First-principles data

Crystal & System & Functional & Remark & Ground-state IAO charge of O [e] \\
\hline
a-HfO2/a-InGaZn4O7 stack & O atom (bonded to 1 N at 1.27 Å and 2 Zn at 2.04 to 2.15 Å; bonded to the added N; 1.2 Å into the amorphous InGaZn4O7 from the interface) at an O vacancy with 2 N in place of 2 O beside it (charge +6; 1.3 Å into the amorphous InGaZn4O7 from the interface) in a stack & HSE06 & one small model of the interface; includes a wider rearrangement of the stack; an unsure alignment; atoms move off their sites; the defect has rebonded away from its first site & -0.55 \\
ZrO2/SiO2 on a (001)-oriented silicon substrate & O atom (bonded to 2 Si at 1.63 to 1.64 Å with an angle of 166°; 2.8 Å from the defect's centre; 2.8 Å into the amorphous SiO2 from the Si/SiO2 interface at the channel's upper face) at interstitial H (charge 0; spin moment 1 μB; 1.3 Å into the amorphous SiO2 from the Si/SiO2 interface at the channel's upper face) in a stack & HSE06 & one small model of the interface & -0.92 \\
Al2O3/GaN(0001) interface & O atom (bonded to 2 Al at 1.85 to 1.90 Å and 1 Ga at 1.92 Å; 4.5 Å from the defect's centre; 0.8 Å into the amorphous Al2O3 from the interface at the Ga face (0001) of GaN) at an N vacancy (charge +1; 1.5 Å into the GaN from the interface at the Ga face (0001) of GaN) in a stack & HSE06 & one small model of the interface; the glass has partly ordered; includes a wider rearrangement of the stack; atoms move off their sites & -0.84 \\
Si4O5N2/Si(001) stack & O atom (bonded to 2 Si at 1.62 to 1.63 Å with an angle of 151°; 2.3 Å from the defect's centre; 0.3 Å into the amorphous Si4O5N2 from the interface) at interstitial H (charge +1; 1.3 Å into the Si from the interface) in a stack & HSE06 & one small model of the interface & -0.89 \\
GeO2/Ge(001) stack & O atom (bonded to 2 Ge at 1.74 to 1.76 Å with an angle of 128°; 4.2 Å from the defect's centre; at the interface) at a Ge dangling bond (backed by three Ge) (charge 0; spin moment 1 μB; 1.4 Å into the Ge from the interface) in a stack & HSE06 & one small model of the interface & -0.83 \\